Simulation summary

Calculations on B2 ScCo with DFT-r2SCAN yield a rms displacement along one axis at 298 K (Sc) of 0.073 Å and a rms displacement along one axis at 298 K (Co) of 0.076 Å.